Computed values

Within DFT-r2SCAN, AuBa2Mg (space group R3m, No. 160) is found to have a unit-cell edge length a of 4.789 Å and a c of 25.88 Å.
the (010) manganese gallate surface (space group C2/m, No. 12) (4.5 Å film) was studied in HISS (remark: not the ground state), where its calculated band gap equals 2.95 eV.
the (10-10) F6GeK2Mn surface (space group R-3, No. 148) (3.5 Å film) was studied in HSE12, where its calculated band gap equals 5.19 eV.
Within MACE-MPA-0 (machine-learned potential), GaNiPtSc (space group P63mc, No. 186) is found to have a G_Hill of 47.82 GPa, a polycrystalline Young's modulus (Hill) of 127.4 GPa, an elastic stiffness constant C11 of 195.8 GPa, an elastic stiffness constant C12 of 108.8 GPa, an elastic stiffness constant C13 of 84.46 GPa and an elastic stiffness constant C33 of 191.1 GPa.
Within DFT-PBEsol, the (001) O6TaTi2 surface (space group P42/mnm, No. 136) (4.5 Å film) is found to have an IP of 3.89 eV.
BiS4Sr3 (space group I4/mmm, No. 139) was studied in MACE-MPA-0 (machine-learned potential), where its elastic stiffness constant C44 equals 16.77 GPa, its Poisson's ratio from the Hill-averaged bulk and shear moduli equals 0.290, its polycrystalline longitudinal elastic wave velocity vl equals 4.228 km/s, its speed of sound (shear waves, polycrystal) equals 2.298 km/s and its Debye temperature from elastic wave velocities equals 254.4 K.
Within DFT (LDA), the (010) Au2BaMg5 surface (space group Immm, No. 71) (12.4 Å film) (remark: doubtful: it includes the strain energy of another functional's geometry) is found to have a surface energy γ of 0.94 J/m2.
AuHf2N (space group P63/mmc, No. 194) was studied in r2SCAN+D3(BJ)-ATM+SOC, where its electronic density of states near the Fermi level (within about 0.4 eV) equals 0.399 states/eV per atom.
Within DFT-PBEsol, Si substituting for Al in A15 Mo3Al (space group Pm-3n) (1 in 8) is found to have a substitution energy E_sub of -0.53 eV.
Sc substituting for Mg in MgMo3S4 (space group P-1) (1 in 4) was studied in DFT (LDA) (remark: doubtful: the moment doesn't fit the electron count, so bands are partly filled on this k-mesh), where its net spin magnetic moment per cell equals 0.779 μB and its largest single-site spin moment (m_max) equals 0.298 μB.
Within DFT-r2SCAN, the (100) AlGa2NP2 surface (space group I-4m2, No. 119) (3.6 Å film) is found to have a surface energy γ of 0.68 J/m2.
Within r2SCAN+D3(BJ), Hf3Se8Ta (space group P2/m, No. 10) is found to have an E_form of -1.37 eV per atom.